At the r2SCAN+rVV10 level, a shorted capacitor of wurtzite AlN (0001) between Pt(111) electrodes (16 cation planes thick, fcc Pt strained to fit the film, abrupt single-domain model, at the interface that the polarization points away from) (remark: not checked against measurements; an electrode reconstructed) shows a distance between the film's outermost cation plane and the first electrode plane of 2.64 angstrom, a rumpling of the electrode's first atomic plane of 0.34 angstrom, a net charge of the nearer electrode half by Bader partitioning, normalised to interface area of 1.26 e/nm², an average Bader charge of the film's outermost N atoms of -1.94 e and a maximum protrusion of film nitrogen beyond the film's outermost cations of 0.53 angstrom.

At the r2SCAN+rVV10 level, a polar Pca2_1 Hf0.5Zr0.5O2(001) slab between the (110) faces of two tungsten electrodes shorted together (8 cation planes thick, ordered alloy, bcc W strained to fit the film, abrupt single-domain model, polarization counted from cubic fluorite, with 1/2 O added and 1/2 H added for each outermost cation at its top interface, polarized away from the top interface, at the interface that the polarization points toward) (remark: not checked against measurements) shows a distance between the film's outermost cation plane and the first electrode plane of 2.55 angstrom, a rumpling of the electrode's first atomic plane of 0.34 angstrom, a net charge of the nearer electrode half by Bader partitioning, normalised to interface area of -0.08 e/nm², an average Bader charge of the film's outermost O atoms of -1.26 e and a maximum protrusion of film oxygen beyond the film's outermost cations of 0.89 angstrom.

At the r2SCAN+rVV10 level, a shorted PbTiO3 FeCAP (P4mm phase, (001) orientation) with SrO-terminated SrRuO3(001) on both sides (17 cation planes thick, ending in TiO2, cubic perovskite SrRuO3 strained to fit the film, abrupt single-domain model, with Al in place of all the outermost cations at its top interface, polarized toward the top interface, reached by spontaneous reversal from the opposite polarity, at the interface that the polarization points toward) (remark: not checked against measurements; the film reconstructed here) shows a distance between the film's outermost cation plane and the first electrode plane of 1.85 angstrom, a rumpling of the electrode's first atomic plane of 0.06 angstrom, a net charge of the nearer electrode half by Bader partitioning, normalised to interface area of 1.24 e/nm², an average Bader charge of the film's outermost O atoms of -1.53 e and a maximum protrusion of film oxygen beyond the film's outermost cations of -0.04 angstrom.

At the r2SCAN+rVV10 level, a shorted MIM capacitor with a wurtzite AlN(0001) dielectric and Cu(110) electrodes (8 cation planes thick, fcc Cu strained to fit the film, abrupt single-domain model, at the interface that the polarization points toward) (remark: not checked against measurements) shows a distance between the film's outermost cation plane and the first electrode plane of 2.14 angstrom, a rumpling of the electrode's first atomic plane of 0.34 angstrom, a net charge of the nearer electrode half by Bader partitioning, normalised to interface area of -4.97 e/nm², an average Bader charge of the film's outermost N atoms of -2.40 e and a maximum protrusion of film nitrogen beyond the film's outermost cations of -0.59 angstrom.

According to r2SCAN+rVV10, a NiAl(001)/BaTiO3(001)/NiAl(001) capacitor (P4mm film, Ni-terminated electrodes) under short-circuit boundary conditions (17 cation planes thick, ending in TiO2, CsCl-type NiAl strained to fit the film, abrupt single-domain model, at the interface that the polarization points away from) (remark: not checked against measurements) has a distance between the film's outermost cation plane and the first electrode plane of 2.00 angstrom, a rumpling of the electrode's first atomic plane of 0.00 angstrom, a net charge of the nearer electrode half by Bader partitioning, normalised to interface area of 1.56 e/nm², an average Bader charge of the film's outermost O atoms of -1.22 e and a maximum protrusion of film oxygen beyond the film's outermost cations of 0.11 angstrom.

At the r2SCAN+rVV10 level, a shorted PbZr0.5Ti0.5O3 FeCAP (P4mm phase, (001) orientation) with RuO2-terminated SrRuO3(001) on both sides (17 cation planes thick, ending in PbO, ordered alloy, cubic perovskite SrRuO3 strained to fit the film, abrupt single-domain model, at the interface that the polarization points toward) (remark: not checked against measurements) shows a distance between the film's outermost cation plane and the first electrode plane of 1.58 angstrom, a rumpling of the electrode's first atomic plane of 0.15 angstrom, a net charge of the nearer electrode half by Bader partitioning, normalised to interface area of -3.07 e/nm², an average Bader charge of the film's outermost O atoms of -1.19 e and a maximum protrusion of film oxygen beyond the film's outermost cations of -0.35 angstrom.

At the r2SCAN+rVV10 level, a shorted capacitor of wurtzite AlN (0001) between NbN(110) electrodes (8 cation planes thick, rock-salt NbN strained to fit the film, abrupt single-domain model, at the interface that the polarization points away from) (remark: not checked against measurements) shows a distance between the film's outermost cation plane and the first electrode plane of 2.70 angstrom, a rumpling of the electrode's first atomic plane of 0.60 angstrom, a net charge of the nearer electrode half by Bader partitioning, normalised to interface area of 4.02 e/nm², an average Bader charge of the film's outermost N atoms of -2.19 e and a maximum protrusion of film nitrogen beyond the film's outermost cations of 0.79 angstrom.

At the r2SCAN+rVV10 level, a shorted capacitor of polar (Pca21) ZrO2 (111) between Ru(0001) electrodes (6 cation planes thick, hcp Ru strained to fit the film, abrupt single-domain model, polarization counted from cubic fluorite, at the interface that the polarization points away from) (remark: not checked against measurements) shows a distance between the film's outermost cation plane and the first electrode plane of 2.89 angstrom, a rumpling of the electrode's first atomic plane of 0.16 angstrom, a net charge of the nearer electrode half by Bader partitioning, normalised to interface area of 1.40 e/nm², an average Bader charge of the film's outermost O atoms of -1.25 e and a maximum protrusion of film oxygen beyond the film's outermost cations of 0.98 angstrom.

At the r2SCAN+rVV10 level, a shorted metal-ferroelectric-metal structure of Pca2_1 Hf0.5Zr0.5O2(001) with Ti-terminated TiN(111) as top and bottom electrodes (8 cation planes thick, ordered alloy, rock-salt TiN strained to fit the film, abrupt single-domain model, polarization counted from cubic fluorite, with 1/6 O removed for each outermost cation at its top interface, polarized away from the top interface, at the interface that the polarization points toward) (remark: not checked against measurements; the film became distorted at an interface; the film reconstructed here) shows a distance between the film's outermost cation plane and the first electrode plane of 2.63 angstrom, a rumpling of the electrode's first atomic plane of 0.19 angstrom, a net charge of the nearer electrode half by Bader partitioning, normalised to interface area of 5.86 e/nm², an average Bader charge of the film's outermost O atoms of -1.41 e and a maximum protrusion of film oxygen beyond the film's outermost cations of 1.54 angstrom.

At the r2SCAN+rVV10 level, a short-circuited NbN(111)/Al0.75Y0.25N(0001)/NbN(111) capacitor with a wurtzite film and N-terminated electrodes (ordered-alloy slab of 8 cation planes, minority cations forming zigzag chains, NaCl-structure NbN strained to fit the slab, abrupt single-domain approximation, interface where the polarization points out of the slab) (remark: not checked against measurements; the electrode is strained by up to 7.4%; an electrode reconstructed) shows a distance between the film's outermost cation plane and the first electrode plane of 2.01 angstrom, a rumpling of the electrode's first atomic plane of 0.31 angstrom, a net charge of the nearer electrode half by Bader partitioning, normalised to interface area of -4.44 e/nm², an average Bader charge of the film's outermost N atoms of -2.27 e and a maximum protrusion of film nitrogen beyond the film's outermost cations of -0.40 angstrom.

According to r2SCAN+rVV10, a shorted capacitor of polar (Pca21) Hf0.5Zr0.5O2 (001) between Mo(110) electrodes (8 cation planes thick, ordered alloy, bcc Mo strained to fit the film, abrupt single-domain model, polarization counted from cubic fluorite, with W in place of all the outermost cations and 1 O added for each outermost cation at its top interface, polarized away from the top interface, at the interface that the polarization points away from) (remark: not checked against measurements; the film became distorted at an interface; the film reconstructed here) has a distance between the film's outermost cation plane and the first electrode plane of 2.65 angstrom, a rumpling of the electrode's first atomic plane of 0.34 angstrom, a net charge of the nearer electrode half by Bader partitioning, normalised to interface area of 6.63 e/nm², an average Bader charge of the film's outermost O atoms of -1.07 e and a maximum protrusion of film oxygen beyond the film's outermost cations of 1.26 angstrom.

According to r2SCAN+rVV10, a shorted MIM capacitor with a wurtzite AlN(0001) dielectric and W(110) electrodes (6 cation planes thick, bcc W strained to fit the film, abrupt single-domain model, at the interface that the polarization points away from) (remark: not checked against measurements) has a distance between the film's outermost cation plane and the first electrode plane of 2.62 angstrom, a rumpling of the electrode's first atomic plane of 0.05 angstrom, a net charge of the nearer electrode half by Bader partitioning, normalised to interface area of 4.15 e/nm², an average Bader charge of the film's outermost N atoms of -2.16 e and a maximum protrusion of film nitrogen beyond the film's outermost cations of 0.74 angstrom.

At the r2SCAN+rVV10 level, a shorted BaTiO3 FeCAP (P4mm phase, (001) orientation) with SrO-terminated SrRuO3(001) on both sides (17 cation planes thick, ending in TiO2, cubic perovskite SrRuO3 strained to fit the film, abrupt single-domain model, with Hf in place of all the outermost cations at its top interface, polarized toward the top interface, at the interface that the polarization points toward) (remark: not checked against measurements) shows a distance between the film's outermost cation plane and the first electrode plane of 2.09 angstrom, a rumpling of the electrode's first atomic plane of 0.16 angstrom, a net charge of the nearer electrode half by Bader partitioning, normalised to interface area of 0.02 e/nm², an average Bader charge of the film's outermost O atoms of -1.37 e and a maximum protrusion of film oxygen beyond the film's outermost cations of -0.13 angstrom.

At the r2SCAN+rVV10 level, a shorted capacitor of polar (Pca21) HfO2 (001) between Si-ended CoSi2(001) electrodes (8 cation planes thick, fluorite-type CoSi2 strained to fit the film, abrupt single-domain model, polarization counted from cubic fluorite, at the interface that the polarization points toward) (remark: not checked against measurements; the electrode is strained by up to 5.6%) shows a distance between the film's outermost cation plane and the first electrode plane of 2.30 angstrom, a rumpling of the electrode's first atomic plane of 0.08 angstrom, a net charge of the nearer electrode half by Bader partitioning, normalised to interface area of 1.49 e/nm², an average Bader charge of the film's outermost O atoms of -1.48 e and a maximum protrusion of film oxygen beyond the film's outermost cations of 0.61 angstrom.

According to r2SCAN+rVV10, a polar tetragonal (P4mm) PbTiO3(001) slab between the (001) faces of two short-circuited platinum electrodes (17 cation planes thick, ending in TiO2, fcc Pt strained to fit the film, abrupt single-domain model, with Hf in place of all the outermost cations at its top interface, polarized away from the top interface, at the interface that the polarization points away from) (remark: not checked against measurements) has a distance between the film's outermost cation plane and the first electrode plane of 2.62 angstrom, a rumpling of the electrode's first atomic plane of 0.00 angstrom, a net charge of the nearer electrode half by Bader partitioning, normalised to interface area of 1.97 e/nm², an average Bader charge of the film's outermost O atoms of -1.17 e and a maximum protrusion of film oxygen beyond the film's outermost cations of 0.53 angstrom.

According to r2SCAN+rVV10, a shorted capacitor of polar (Pca21) Hf0.5Zr0.5O2 (111) between Ru(0001) electrodes (6 cation planes thick, ordered alloy, at -2% biaxial strain, hcp Ru strained to fit the film, abrupt single-domain model, polarization counted from cubic fluorite, at the interface that the polarization points away from) (remark: not checked against measurements) has a distance between the film's outermost cation plane and the first electrode plane of 2.96 angstrom, a rumpling of the electrode's first atomic plane of 0.14 angstrom, a net charge of the nearer electrode half by Bader partitioning, normalised to interface area of 1.51 e/nm², an average Bader charge of the film's outermost O atoms of -1.25 e and a maximum protrusion of film oxygen beyond the film's outermost cations of 1.02 angstrom.

At the r2SCAN+rVV10 level, a short-circuited TiN(111)/Al0.67Sc0.33N(0001)/TiN(111) capacitor with a wurtzite film and Ti-terminated electrodes (8 cation planes thick, ordered alloy with zigzag chains of the rarer cation, rock-salt TiN strained to fit the film, abrupt single-domain model, with 1 N added for each outermost cation at its top interface, polarized away from the top interface, at the interface that the polarization points away from) (remark: not checked against measurements; the electrode is strained by up to 5.6%; an electrode reconstructed) shows a distance between the film's outermost cation plane and the first electrode plane of 3.51 angstrom, a rumpling of the electrode's first atomic plane of 2.37 angstrom, a net charge of the nearer electrode half by Bader partitioning, normalised to interface area of 19.68 e/nm², an average Bader charge of the film's outermost N atoms of -1.80 e and a maximum protrusion of film nitrogen beyond the film's outermost cations of 3.19 angstrom.

According to r2SCAN+rVV10, a polar tetragonal (P4mm) PbTiO3(001) slab between the (001) faces of two short-circuited vanadium electrodes (17 cation planes thick, ending in PbO, bcc V strained to fit the film, abrupt single-domain model, at the interface that the polarization points toward) (remark: not checked against measurements; the electrode is strained by up to 7.9%) has a distance between the film's outermost cation plane and the first electrode plane of 2.27 angstrom, a rumpling of the electrode's first atomic plane of 0.78 angstrom, a net charge of the nearer electrode half by Bader partitioning, normalised to interface area of 2.80 e/nm², an average Bader charge of the film's outermost O atoms of -1.25 e and a maximum protrusion of film oxygen beyond the film's outermost cations of -0.10 angstrom.

According to r2SCAN+rVV10, a shorted MIM capacitor with a wurtzite Al0.67Sc0.33N(0001) dielectric and Al(111) electrodes (8 cation planes thick, ordered alloy with zigzag chains of the rarer cation, fcc Al strained to fit the film, abrupt single-domain model, at the interface that the polarization points away from) (remark: not checked against measurements; an electrode reconstructed) has a distance between the film's outermost cation plane and the first electrode plane of 2.59 angstrom, a rumpling of the electrode's first atomic plane of 0.89 angstrom, a net charge of the nearer electrode half by Bader partitioning, normalised to interface area of 5.68 e/nm², an average Bader charge of the film's outermost N atoms of -2.28 e and a maximum protrusion of film nitrogen beyond the film's outermost cations of 0.57 angstrom.

At the r2SCAN+rVV10 level, a shorted metal-ferroelectric-metal structure of Pca2_1 HfO2(001) with B-terminated ZrB2(0001) as top and bottom electrodes (8 cation planes thick, AlB2-type ZrB2 strained to fit the film, abrupt single-domain model, polarization counted from cubic fluorite, at the interface that the polarization points toward) (remark: not checked against measurements; the film reconstructed here) shows a distance between the film's outermost cation plane and the first electrode plane of 2.15 angstrom, a rumpling of the electrode's first atomic plane of 0.43 angstrom, a net charge of the nearer electrode half by Bader partitioning, normalised to interface area of -1.34 e/nm², an average Bader charge of the film's outermost O atoms of -1.37 e and a maximum protrusion of film oxygen beyond the film's outermost cations of 0.76 angstrom.

At the r2SCAN+rVV10 level, a polar Pca2_1 ZrO2(001) slab between the (0001) faces of two titanium electrodes shorted together (8 cation planes thick, hcp Ti strained to fit the film, abrupt single-domain model, polarization counted from cubic fluorite, at the interface that the polarization points toward) (remark: not checked against measurements; the film became distorted at an interface; the film reconstructed here) shows a distance between the film's outermost cation plane and the first electrode plane of 2.59 angstrom, a rumpling of the electrode's first atomic plane of 0.35 angstrom, a net charge of the nearer electrode half by Bader partitioning, normalised to interface area of 5.98 e/nm², an average Bader charge of the film's outermost O atoms of -1.42 e and a maximum protrusion of film oxygen beyond the film's outermost cations of 1.58 angstrom.

According to r2SCAN+rVV10, a RhAl(001)/BaTiO3(001)/RhAl(001) capacitor (P4mm film, Rh-terminated electrodes) under short-circuit boundary conditions (16 cation planes thick, ending in TiO2 below and BaO above, CsCl-type RhAl strained to fit the film, abrupt single-domain model, polarized toward the top interface, at the interface that the polarization points toward) (remark: not checked against measurements; the electrode is strained by up to 5.7%) has a distance between the film's outermost cation plane and the first electrode plane of 3.02 angstrom, a rumpling of the electrode's first atomic plane of 0.06 angstrom, a net charge of the nearer electrode half by Bader partitioning, normalised to interface area of -1.95 e/nm², an average Bader charge of the film's outermost O atoms of -1.23 e and a maximum protrusion of film oxygen beyond the film's outermost cations of -0.14 angstrom.

At the r2SCAN+rVV10 level, a polar tetragonal (P4mm) KNbO3(001) slab between the (001) faces of two short-circuited rhodium electrodes (17 cation planes thick, ending in NbO2, fcc Rh strained to fit the film, abrupt single-domain model, at the interface that the polarization points toward) (remark: not checked against measurements) shows a distance between the film's outermost cation plane and the first electrode plane of 1.96 angstrom, a rumpling of the electrode's first atomic plane of 0.00 angstrom, a net charge of the nearer electrode half by Bader partitioning, normalised to interface area of -0.14 e/nm², an average Bader charge of the film's outermost O atoms of -1.14 e and a maximum protrusion of film oxygen beyond the film's outermost cations of -0.11 angstrom.

According to r2SCAN+rVV10, a shorted capacitor of polar (Pca21) ZrO2 (111) between Ni(111) electrodes (6 cation planes thick, fcc Ni strained to fit the film, abrupt single-domain model, polarization counted from cubic fluorite, at the interface that the polarization points toward) (remark: not checked against measurements) has a distance between the film's outermost cation plane and the first electrode plane of 2.59 angstrom, a rumpling of the electrode's first atomic plane of 0.28 angstrom, a net charge of the nearer electrode half by Bader partitioning, normalised to interface area of -0.55 e/nm², a mean magnetic moment in the electrode's first plane of 0.66 μB, an average Bader charge of the film's outermost O atoms of -1.29 e and a maximum protrusion of film oxygen beyond the film's outermost cations of 0.92 angstrom.

At the r2SCAN+rVV10 level, a shorted capacitor of polar (Pca21) ZrO2 (001) between NiO2-ended LaNiO3(001) electrodes (8 cation planes thick, cubic perovskite LaNiO3 strained to fit the film, abrupt single-domain model, polarization counted from cubic fluorite, at the interface that the polarization points toward) (remark: not checked against measurements; the electrode is strained by up to 5.7%; an electrode reconstructed) shows a distance between the film's outermost cation plane and the first electrode plane of 1.84 angstrom, a rumpling of the electrode's first atomic plane of 0.67 angstrom, a net charge of the nearer electrode half by Bader partitioning, normalised to interface area of -3.82 e/nm², an average Bader charge of the film's outermost O atoms of -1.16 e and a maximum protrusion of film oxygen beyond the film's outermost cations of 0.13 angstrom.

According to r2SCAN+rVV10, a slab of hexagonal wurtzite GaN(0001) in contact on both sides with the (0001) surface of short-circuited hafnium electrodes (8 cation planes thick, hcp Hf strained to fit the film, single domain, at the interface that the polarization points away from) (remark: not checked against measurements; an interface reacted) has a distance between the film's outermost cation plane and the first electrode plane of 2.13 angstrom, a rumpling of the electrode's first atomic plane of 0.00 angstrom, a net charge of the nearer electrode half by Bader partitioning, normalised to interface area of 27.60 e/nm², an average Bader charge of the film's outermost N atoms of -1.91 e and a maximum protrusion of film nitrogen beyond the film's outermost cations of 3.39 angstrom.

At the r2SCAN+rVV10 level, a shorted capacitor of tetragonal (P4mm) PbTiO3 (001) between Ir(001) electrodes (17 cation planes thick, ending in PbO, fcc Ir strained to fit the film, abrupt single-domain model, at the interface that the polarization points toward) (remark: not checked against measurements) shows a distance between the film's outermost cation plane and the first electrode plane of 2.71 angstrom, a rumpling of the electrode's first atomic plane of 0.03 angstrom, a net charge of the nearer electrode half by Bader partitioning, normalised to interface area of -1.89 e/nm², an average Bader charge of the film's outermost O atoms of -1.15 e and a maximum protrusion of film oxygen beyond the film's outermost cations of -0.53 angstrom.

At the r2SCAN+rVV10 level, a polar tetragonal (P4mm) KNbO3(001) slab between the (001) faces of two short-circuited silver electrodes (16 cation planes thick, ending in NbO2 below and KO above, fcc Ag strained to fit the film, abrupt single-domain model, polarized toward the top interface, reached by spontaneous reversal from the opposite polarity, at the interface that the polarization points toward) (remark: not checked against measurements) shows a distance between the film's outermost cation plane and the first electrode plane of 2.90 angstrom, a rumpling of the electrode's first atomic plane of 0.31 angstrom, a net charge of the nearer electrode half by Bader partitioning, normalised to interface area of 0.16 e/nm², an average Bader charge of the film's outermost O atoms of -1.15 e and a maximum protrusion of film oxygen beyond the film's outermost cations of -0.03 angstrom.

According to r2SCAN+rVV10, a polar Pca2_1 HfO2(001) slab between the (110) faces of two niobium electrodes shorted together (8 cation planes thick, bcc Nb strained to fit the film, abrupt single-domain model, polarization counted from cubic fluorite, at the interface that the polarization points toward) (remark: not checked against measurements) has a distance between the film's outermost cation plane and the first electrode plane of 2.67 angstrom, a rumpling of the electrode's first atomic plane of 0.65 angstrom, a net charge of the nearer electrode half by Bader partitioning, normalised to interface area of 0.90 e/nm², an average Bader charge of the film's outermost O atoms of -1.33 e and a maximum protrusion of film oxygen beyond the film's outermost cations of 1.18 angstrom.

According to r2SCAN+rVV10, a shorted capacitor of tetragonal (P4mm) PbTiO3 (001) between VN(001) electrodes (17 cation planes thick, ending in PbO, rock-salt VN strained to fit the film, abrupt single-domain model, at the interface that the polarization points away from) (remark: not checked against measurements; the electrode is strained by up to 5.3%) has a distance between the film's outermost cation plane and the first electrode plane of 2.88 angstrom, a rumpling of the electrode's first atomic plane of 0.77 angstrom, a net charge of the nearer electrode half by Bader partitioning, normalised to interface area of 0.76 e/nm², an average Bader charge of the film's outermost O atoms of -1.12 e and a maximum protrusion of film oxygen beyond the film's outermost cations of 0.66 angstrom.

According to r2SCAN+rVV10, a short-circuited TiN(111)/AlN(0001)/TiN(111) capacitor with a wurtzite film and Ti-terminated electrodes (6 cation planes thick, rock-salt TiN strained to fit the film, abrupt single-domain model, at the interface that the polarization points away from) (remark: not checked against measurements) has a distance between the film's outermost cation plane and the first electrode plane of 2.62 angstrom, a rumpling of the electrode's first atomic plane of 0.00 angstrom, a net charge of the nearer electrode half by Bader partitioning, normalised to interface area of 5.36 e/nm², an average Bader charge of the film's outermost N atoms of -2.27 e and a maximum protrusion of film nitrogen beyond the film's outermost cations of 0.58 angstrom.

According to r2SCAN+rVV10, a short-circuited metal-ferroelectric-metal capacitor with (001)-oriented Pca21 Hf0.5Zr0.5O2 and RuAl(110) electrodes (6 cation planes thick, ordered alloy, CsCl-type RuAl strained to fit the film, abrupt single-domain model, polarization counted from cubic fluorite, at the interface that the polarization points toward) (remark: not checked against measurements; the film reconstructed here) has a distance between the film's outermost cation plane and the first electrode plane of 2.42 angstrom, a rumpling of the electrode's first atomic plane of 0.53 angstrom, a net charge of the nearer electrode half by Bader partitioning, normalised to interface area of 0.57 e/nm², an average Bader charge of the film's outermost O atoms of -1.37 e and a maximum protrusion of film oxygen beyond the film's outermost cations of 0.91 angstrom.